1. rhombohedral InAlO3 (space group R32, No. 155), biaxially strained by +1% in the (0001) plane, cell otherwise fixed: revPBE+D3(BJ) elastic strain energy 3.448 meV atom⁻¹, half-trace of the in-plane stress tensor (compression negative) 4.920 GPa
2. α-quartz SiO2 (space group P3_121, No. 152), under biaxial strain of +2.4% in the (0001) plane: PW91 me* 0.73 m0; vs expt.: SiO2 (amorphous): electron mass = 0.5 m_e (film, tunnelling effective mass, thermally grown thin oxide, Fowler-Nordheim tunnelling)
3. tetragonal Sr2ZrRuO6 (space group P4/mmm, No. 123): PW91 (remark: not the ground state) DOS within ~0.2 eV of EF 0.357 states/eV per atom, spin polarization near the Fermi level -1.90 %, largest on-site spin moment 0.956 μB
4. orthorhombic ordered Ta0.25Nb0.75C (space group Pmm2, No. 25), biaxially strained by +3.6% in the (100) plane, cell otherwise fixed: DFT-r2SCAN computed band gap Eg 0.00 eV
5. tetragonal MnAu2 (space group I4/mmm, No. 139), at the lattice parameters of BeAu2: DFT-PBE (remark: without LO-TO splitting) highest phonon wavenumber at q = 0 (without LO–TO splitting) 262 1/cm
6. tetragonal Dy2Ni2Sn (space group P4/mbm, No. 127): DFT-PBE formation energy from the elements -0.60 eV/atom
7. orthorhombic Fe2CoNi (space group Pmm2, No. 25): DFT-PBE DOS within ~0.4 eV of EF 1.105 states/eV per atom, spin polarization near the Fermi level -22.67 %, largest on-site spin moment 2.500 μB
8. tetragonal ordered Mg0.8Zn0.2O (space group I4/m, No. 87): DFT-r2SCAN computed minimum direct band gap 4.777 eV